According to r2SCAN, the hexagonal VBaSe3 (10-11) surface (terminated by a half layer of Se over BaSe) has a work function of 4.75 eV.

According to r2SCAN, the InZn2SbO6 (11-20) surface (space group R3) (terminated by O over 2 O, from the bulk band edges) has an ionisation energy of 7.54 eV.

At the HSE06 level, N on As's site next to N on As's site in zinc-blende GaAs (space group F-43m) (remark: shallow levels aren't counted) shows an only thermodynamically stable charge state of 0 e.

According to HSE06, C on Al's site next to C on Al's site in α-Al2O3 (space group R-3c) (remark: C_Al–C_Al(-4) may not be converged) has a total magnetisation (charge state -4) of 0 Bohr magnetons.

According to r2SCAN, a neutral In vacancy in ordered In0.25Al0.75As (space group P-43m) (under indium-rich conditions) has a formation energy without structural relaxation of 4.24 eV and a Δμ_tot of 1 Bohr magnetons.

At the r2SCAN with HSE06 band edges level, Zn on Sc's site in Sc2(CN2)3 (space group R-3c) (remark: further charges may be stable) shows a zero-phonon line for electron capture in charge state 0 of 3.66 eV, a relaxation energy for electron capture in charge state 0 of 0.77 eV, a mean phonon energy ħω for electron capture at q = 0 of 62 meV, a lower limit of the Huang-Rhys parameter for electron capture at q = 0 of 12.5, a classical activation energy for non-radiative electron capture by a centre of charge 0 of 2.70 eV and a luminescence band maximum for radiative capture of an electron by the defect with charge 0 of 2.88 eV.

At the r2SCAN with HSE06 band edges level, N substituting for O in Ba3(AsO4)2 (barium arsenate) (space group R-3m) (Wyckoff site 18h, x = 0.16, y = 0.84, z = 0.57) shows a number of unpaired spins in charge state +1 of 2, a number of unpaired spins in charge state 0 of 1 and a number of unpaired spins in charge state -1 of 0.00.

At the r2SCAN+U level, a randomly mixed alloy of SrV0.75Nb0.25O3 (space group Pm-3m) shows an E_f of -3.06 eV/atom.